MgBiO₃ (R3, no. 146), substitutional Be impurity at the Mg site (BeMg) (site 1 of 2), 1 in every 8 substituted by hybrid DFT (HSE06) (remark: doubtful: it includes the strain energy of another functional's geometry) → substitution energy 1.82 eV
wolframite-type NiMoO4 (P2/c), Cu substituting for Ni, 1 in 4 by DFT (r2SCAN) (remark: not the ground state) → lattice constant a 4.583 Å, lattice constant b 5.694 Å, lattice constant c 4.847 Å, mean distance from the doped site to its 6 nearest neighbours 2.058 Å, change in volume per atom 0.517 %